{"compound": "cubic scandium oxide", "system": "H_{i} defect, net magnetization 1 μB (q = 0), 0 μB (q = -1)", "method": "HISS", "remark": "one charge is never the lowest (negative U); such barriers missed their lab check, and real ones can be far lower", "height of the crossing point above the initial-state minimum in the configuration coordinate diagram, electron capture at q = 0 [eV]": 0.65, "Marcus-theory energy barrier to electron capture, initial charge 0 [eV]": 0.66, "E_b (Marcus), hole capture, q = -1 [eV]": 0.15}
{"compound": "β-silicon nitride", "system": "C_{N}-V_{N} associate, first N site 3-coordinate by Si, mean 1.73 Å, second N site 3-coordinate by Si, mean 1.74 Å, spin-only moments 1 μB (charge -1) and 0 μB (charge -2), charge -2 in a higher-lying local minimum", "method": "HISS", "remark": "the pair isn't bound at some charges; such barriers missed their lab check, and real ones can be far lower", "height of the crossing point above the initial-state minimum in the configuration coordinate diagram, electron capture at q = -1 [eV]": 0.34, "Marcus-theory energy barrier to electron capture, initial charge -1 [eV]": 0.17, "E_b (Marcus), hole capture, q = -2 [eV]": 2.19}
{"compound": "wurtzite aluminum nitride", "system": "Ir_{Al} defect, net magnetization 1 μB (q = -3), 0 μB (q = -4)", "method": "r2SCAN", "remark": "an unsure charge correction; one charge would lose its carrier to a band; such barriers missed their lab check, and real ones can be far lower", "height of the crossing point above the initial-state minimum in the configuration coordinate diagram, electron capture at q = -3 [eV]": 0.26, "Marcus-theory energy barrier to electron capture, initial charge -3 [eV]": 0.24}
{"compound": "baddeleyite (zirconia)", "system": "Mg_{Zr} defect, net magnetization 1 μB (q = +1), 0 μB (q = 0)", "method": "DD-r²SCAN", "remark": "the same atoms are lower as another defect; such barriers missed their lab check, and real ones can be far lower", "height of the crossing point above the initial-state minimum in the configuration coordinate diagram, electron capture at q = +1 [eV]": 1.92}
{"compound": "wurtzite zinc oxide", "system": "As_{O} defect, net magnetization 0 μB (q = +3), 1 μB (q = +2)", "method": "HISS", "remark": "it has rearranged away from the named sites; the same atoms are lower as another defect; a lower electronic state was found; one charge is never the lowest (negative U); one vibration describes it poorly; such barriers missed their lab check, and real ones can be far lower", "E_b,p (classical, CC diagram, q = +2 before capture) [eV]": 0.07}
{"compound": "diamond cubic Si", "space_group": "Fd-3m", "system": "Te on Si's site next to interstitial C, net spin 0 μB at charge +2 and 1 μB at charge +1", "method": "HISS", "remark": "the carrier changes its orbital on the way; such barriers missed their lab check, and real ones can be far lower", "E_b,p (classical, CC diagram, q = +1 before capture) [eV]": 0.23}
{"compound": "diamond-cubic germanium", "space_group": "Fd-3m", "system": "W_{Ge} defect, net magnetization 2 μB (q = 0), 1 μB (q = -1)", "method": "HSE06", "remark": "the spin is unsure; from an extrapolated curve; such barriers missed their lab check, and real ones can be far lower", "height of the crossing point above the initial-state minimum in the configuration coordinate diagram, electron capture at q = 0 [eV]": 0.00}
{"compound": "monoclinic hafnium oxide", "space_group": "P21/c", "system": "Si_{Hf}-Si_{Hf} associate, net spin moment: 0 μB for charge -2, 1 μB for charge -3, metastable defect configuration for charge -2", "method": "HSE06", "remark": "a lower electronic state was found; one charge is never the lowest (negative U); the pair isn't bound at some charges; one vibration describes it poorly; such barriers missed their lab check, and real ones can be far lower", "height of the crossing point above the initial-state minimum in the configuration coordinate diagram, electron capture at q = -2 [eV]": 0.66}
{"compound": "wurtzite gallium nitride", "system": "Cd_{Ga}-V_{Ga} associate, net magnetization 3 μB (q = -1), 2 μB (q = -2)", "method": "r2SCAN", "remark": "the spin is unsure; the pair isn't bound at some charges; the carrier moves to other atoms on the way, and a lower barrier may exist; such barriers missed their lab check, and real ones can be far lower", "height of the crossing point above the initial-state minimum in the configuration coordinate diagram, electron capture at q = -1 [eV]": 0.70, "Marcus-theory energy barrier to electron capture, initial charge -1 [eV]": 0.40}
{"compound": "corundum (alumina)", "system": "Ga_{Al}-H_{i} associate, net spin moment: 0 μB for charge +1, 1 μB for charge 0, metastable defect configuration for charge 0", "method": "r2SCAN", "remark": "one charge is never the lowest (negative U); from an extrapolated curve; such barriers missed their lab check, and real ones can be far lower", "height of the crossing point above the initial-state minimum in the configuration coordinate diagram, electron capture at q = +1 [eV]": 0.06, "Marcus-theory energy barrier to electron capture, initial charge +1 [eV]": 0.07}
{"compound": "3C-SiC", "space_group": "F-43m", "system": "Pt on Si's site, net spin 2 μB at charge 0 and 3 μB at charge -1", "method": "HSE06", "remark": "the spin is unsure; from an extrapolated curve; such barriers missed their lab check, and real ones can be far lower", "E_b,p (classical, CC diagram, q = -1 before capture) [eV]": 1.97}
{"compound": "IGZO", "space_group": "P2/m", "system": "Hf_{In}-F_{i} associate, with an ordered cation distribution, In sublattice site surrounded by 6 O at 2.19 Å on average, net spin moment 0 μB when the charge is +2 and 1 μB when it is +1", "method": "r2SCAN", "remark": "the same atoms are lower as another defect; a lower electronic state was found; one charge would lose its carrier to a band; one vibration describes it poorly; from an extrapolated curve; such barriers missed their lab check, and real ones can be far lower", "height of the crossing point above the initial-state minimum in the configuration coordinate diagram, electron capture at q = +2 [eV]": 0.03}